Simulation summary

compound; space group; case; method; remark; result
alpha-quartz SiO2; P3221; Hf on Si's site next to interstitial O, charge -1, spin 1/2, about C1 symmetry, nucleus: Hf with 5 O at 1.94 to 2.05 Å, part of the defect, 2.04 Å from the atom with the most spin; hybrid DFT (HSE06); -; "net spin within the atom's Voronoi cell -0.019 electrons; PAW-sphere s spin population of the atom -0.001 electrons; p-projected spin magnetization within the atom's PAW sphere -0.001 electrons; atomic d spin population ρd (PAW sphere) -0.018 electrons"
4H-carborundum; -; Si_C, 4H polytype, charge +1, spin 1/2, on the quasi-cubic site of C, about C1 symmetry, nucleus: Si with 4 C at 1.88 to 1.91 Å, 4.8 Å from the atom with the most spin; PBEsol on HSE06 geometries; -; net spin within the atom's Voronoi cell 0.017 electrons
beta-Si3N4; P63/m; C on Si's site, charge +1, spin 1/2, about Cs symmetry, nucleus: Si with 4 N at 1.73 to 1.75 Å, 3.34 Å from the atom with the most spin, mean of 2 alike; DD-PBE0 on HSE06 geometries; -; net spin within the atom's Voronoi cell 0.000 electrons
zinc-blende GeSi; -; V_Si, an ordered alloy, charge +1, spin 1/2, about C3v symmetry, nucleus: Si with 4 Ge at 2.40 to 2.43 Å, 5.95 Å from the atom with the most spin, mean of 3 alike; PBEsol on HSE06 geometries; sensitive to the k-mesh; net spin within the atom's Voronoi cell 0.022 electrons